First-principles data

m-HfO<sub>2</sub>, complex formed by a tungsten dopant on a hafnium site and a lanthanum dopant on a hafnium site, charge -1, spin 1, about C1 symmetry, nucleus: Hf with 7 O at 2.04 to 2.24 Å, 3.49 Å from the atom with the most spin by DD-PBE0 on HSE06 geometries -> net unpaired spin inside the atomic Voronoi polyhedron 0.003 electrons
C (Fd-3m), substitutional yttrium impurity, charge +2, spin 3/2, about C3v symmetry, nucleus: C with 4 C at 1.51 to 1.57 Å and 1 Y at 2.39 Å, 1.51 Å from the atom with the most spin, mean of 3 alike by r2SCAN on HSE06 geometries (remark: the ground state is unsure) -> net unpaired spin inside the atomic Voronoi polyhedron 0.006 electrons
hafnon (HfSiO<sub>4</sub>), complex formed by a titanium dopant on a hafnium site and a nitrogen dopant on an oxygen site, charge 0, spin 1/2, about Cs symmetry, nucleus: Ti with 7 O at 2.01 to 2.27 Å and 1 N at 2.06 Å, part of the defect, 2.06 Å from the atom with the most spin by r2SCAN on HSE06 geometries -> net unpaired spin inside the atomic Voronoi polyhedron -0.025 electrons
cubic InP (F-43m), complex formed by a silicon dopant on an indium site and an oxygen dopant on a phosphorus site, charge +1, spin 1/2, about Cs symmetry, nucleus: In with 4 P at 2.55 to 2.59 Å, 4.19 Å from the atom with the most spin, mean of 2 alike by HSE06 hybrid DFT (remark: this charge is never the stable one) -> net unpaired spin inside the atomic Voronoi polyhedron 0.007 electrons, s-orbital spin population in the atom's PAW sphere 0.002 electrons, l = 1 component of the spin population in the atom's PAW sphere 0.004 electrons, d-orbital spin population in the atom's PAW sphere 0.001 electrons
β-Ga2O3 (C2/m), Li on Ga's site next to interstitial H, charge 0, spin 1/2, on the Ga site with 4 O at a mean 1.84 Å, about C1 symmetry, nucleus: Ga with 4 O at 1.83 to 1.86 Å, 3.28 Å from the atom with the most spin by HSE06 hybrid DFT -> net unpaired spin inside the atomic Voronoi polyhedron -0.002 electrons, s-orbital spin population in the atom's PAW sphere -0.001 electrons, l = 1 component of the spin population in the atom's PAW sphere -0.002 electrons, d-orbital spin population in the atom's PAW sphere 0.001 electrons
zinc-blende SiGe (F-43m), Y on Si's site, an ordered alloy, charge 0, spin 1/2, about Cs symmetry, nucleus: Ge with 3 Si at 2.37 to 2.39 Å and 1 Y at 2.82 Å, part of the defect and with the most spin by r2SCAN on HSE06 geometries (remark: sensitive to the k-mesh) -> net unpaired spin inside the atomic Voronoi polyhedron 0.326 electrons
HfZrO4 (Pc), La on Zr's site next to W on Hf's site, polar orthorhombic phase, Hf and Zr in alternate (001) planes, charge -1, spin 1, about C1 symmetry, nucleus: La with 8 O at 2.24 to 2.90 Å, part of the defect, 3.76 Å from the atom with the most spin by r2SCAN on HSE06 geometries -> net unpaired spin inside the atomic Voronoi polyhedron 0.007 electrons
diamond cubic Si (Fd-3m), complex formed by the cobalt interstitial and a substitutional zinc impurity, charge 0, spin 1/2, about Cs symmetry, nucleus: Si with 4 Si at 2.36 to 2.39 Å and 1 Co at 2.84 Å, 2.84 Å from the atom with the most spin by DD-PBE0 on HSE06 geometries (remark: the ground state is unsure; may be spin-contaminated) -> net unpaired spin inside the atomic Voronoi polyhedron 0.001 electrons
wurtzite AlN (P6<sub>3</sub>mc), complex formed by the hydrogen interstitial and a gallium dopant on an aluminum site, charge 0, spin 1/2, about Cs symmetry, nucleus: Ga with 4 N at 1.94 to 1.95 Å, part of the defect, 2.46 Å from the atom with the most spin by HSE06 hybrid DFT (remark: this charge is never the stable one) -> net unpaired spin inside the atomic Voronoi polyhedron 0.000 electrons, s-orbital spin population in the atom's PAW sphere 0.001 electrons, d-orbital spin population in the atom's PAW sphere -0.001 electrons
rutile GeO2 (P42/mnm), Ag on Ge's site, charge 0, spin 1/2, about D2h symmetry, nucleus: Ag with 6 O at 1.96 to 2.05 Å, part of the defect and with the most spin by HSE06 hybrid DFT -> net unpaired spin inside the atomic Voronoi polyhedron 0.411 electrons, s-orbital spin population in the atom's PAW sphere -0.003 electrons, l = 1 component of the spin population in the atom's PAW sphere -0.006 electrons, d-orbital spin population in the atom's PAW sphere 0.426 electrons, f component of the site's PAW-sphere spin magnetisation -0.001 electrons
3C-SiC, gold dopant on a silicon site, 3C polytype, charge 0, spin 3/2, about Td symmetry, nucleus: Si with 4 C at 1.89 Å, 4.36 Å from the atom with the most spin, mean of 6 alike by PBEsol on HSE06 geometries -> net unpaired spin inside the atomic Voronoi polyhedron 0.001 electrons
zinc-blende GaAs (F-43m), N on As's site next to Si on Ga's site, charge 0, spin 1/2, about Cs symmetry, nucleus: Ga with 1 N at 2.14 Å and 3 As at 2.49 to 2.52 Å, 3.3 Å from the atom with the most spin by HSE06 hybrid DFT (remark: this charge is never the stable one; probably depends on the cell's size) -> net unpaired spin inside the atomic Voronoi polyhedron 0.040 electrons, s-orbital spin population in the atom's PAW sphere 0.010 electrons, l = 1 component of the spin population in the atom's PAW sphere 0.014 electrons, d-orbital spin population in the atom's PAW sphere 0.001 electrons
baddeleyite (ZrO<sub>2</sub>), complex formed by a nitrogen dopant on an oxygen site and a lanthanum dopant on a zirconium site, charge +1, spin 1/2, on the O site with 3 Zr at a mean 2.09 Å, about C1 symmetry, nucleus: La with 6 O at 2.24 to 2.44 Å and 1 N at 2.94 Å, part of the defect, 2.94 Å from the atom with the most spin by r2SCAN on HSE06 geometries -> net unpaired spin inside the atomic Voronoi polyhedron 0.000 electrons
Si2N2O (Cmc21), Mn on Si's site, charge -1, spin 2, about C1 symmetry, nucleus: Si with 1 O at 1.63 Å and 3 N at 1.68 to 1.73 Å, 2.96 Å from the atom with the most spin by r2SCAN on HSE06 geometries -> net unpaired spin inside the atomic Voronoi polyhedron 0.011 electrons
α-quartz SiO<sub>2</sub>, complex formed by the lithium interstitial and a carbon dopant on an oxygen site, charge 0, spin 1/2, about C1 symmetry, nucleus: Si with 3 O at 1.61 to 1.62 Å and 1 C at 1.83 Å, 1.83 Å from the atom with the most spin by DD-PBE0 on HSE06 geometries -> net unpaired spin inside the atomic Voronoi polyhedron 0.014 electrons
wurtzite ZnO (P6<sub>3</sub>mc), rhenium dopant on a zinc site, charge +3, spin 1, about C3v symmetry, nucleus: Re with 5 O at 1.86 to 2.10 Å, part of the defect and with the most spin by HSE06 hybrid DFT -> net unpaired spin inside the atomic Voronoi polyhedron 1.476 electrons, s-orbital spin population in the atom's PAW sphere 0.016 electrons, l = 1 component of the spin population in the atom's PAW sphere 0.007 electrons, d-orbital spin population in the atom's PAW sphere 1.512 electrons
cubic Y<sub>2</sub>O<sub>3</sub>, complex formed by a fluorine dopant on an oxygen site and a calcium dopant on an yttrium site, charge -1, spin 1/2, on the Y site with 6 O at a mean 2.28 Å, about C1 symmetry, nucleus: O with 4 Y at 2.21 to 2.28 Å, 2.25 Å from the atom with the most spin by r2SCAN on HSE06 geometries -> net unpaired spin inside the atomic Voronoi polyhedron 0.066 electrons
zincblende GaP (F-43m), complex formed by the gallium vacancy and a silicon dopant on a gallium site, charge +1, spin 3/2, about Cs symmetry, nucleus: P with 4 Ga at 2.36 to 2.37 Å, 3.79 Å from the atom with the most spin by PBEsol on HSE06 geometries (remark: the ground state is unsure; not a gapped ground state in this method) -> net unpaired spin inside the atomic Voronoi polyhedron 0.048 electrons
beta-Si3N4 (P63/m), Re on Si's site, charge 0, spin 1/2, about Cs symmetry, nucleus: Si with 4 N at 1.71 to 1.75 Å, 2.98 Å from the atom with the most spin, mean of 2 alike by r2SCAN on HSE06 geometries -> net unpaired spin inside the atomic Voronoi polyhedron 0.003 electrons
hexagonal La2O3 (P-3m1), Zr on La's site next to a vacancy of O, charge -2, spin 3/2, on the O site with 4 La at a mean 2.39 Å, about C3v symmetry, nucleus: La with 7 O at 2.39 to 2.79 Å, 3.87 Å from the atom with the most spin, mean of 3 alike by DD-PBE0 on HSE06 geometries -> net unpaired spin inside the atomic Voronoi polyhedron 0.030 electrons
c-In<sub>2</sub>O<sub>3</sub>, complex formed by the fluorine interstitial and a molybdenum dopant on an indium site, charge 0, spin 1, on the In site with 6 O at a mean 2.19 Å, about C1 symmetry, nucleus: F with 1 Mo at 2.07 Å, 2 In at 2.23 to 2.31 Å and 2 O at 2.33 to 2.37 Å, part of the defect, 2.07 Å from the atom with the most spin by r2SCAN on HSE06 geometries -> net unpaired spin inside the atomic Voronoi polyhedron 0.029 electrons
rutile TiO<sub>2</sub> (P4<sub>2</sub>/mnm), iridium dopant on a titanium site, charge +1, spin 1, about D2h symmetry, nucleus: Ti with 6 O at 1.88 to 2.05 Å, 3.61 Å from the atom with the most spin, mean of 4 alike by HSE06 hybrid DFT -> net unpaired spin inside the atomic Voronoi polyhedron 0.004 electrons, l = 1 component of the spin population in the atom's PAW sphere 0.001 electrons, d-orbital spin population in the atom's PAW sphere 0.002 electrons
rutile SnO<sub>2</sub> (P4<sub>2</sub>/mnm), cobalt dopant on a tin site, charge -1, spin 2, about D2h symmetry, nucleus: Sn with 6 O at 2.04 to 2.09 Å, 3.15 Å from the atom with the most spin, mean of 2 alike by DD-PBE0 on HSE06 geometries -> net unpaired spin inside the atomic Voronoi polyhedron 0.000 electrons